Calculated properties

CaLaNi4Ge2 [P-6m2, hexagonal], (11-20) slab, 6.1 Å thick film; DFT-HSE06 (remark: doubtful); density of states within about 0.2 eV of the Fermi level 0.448 states/eV per atom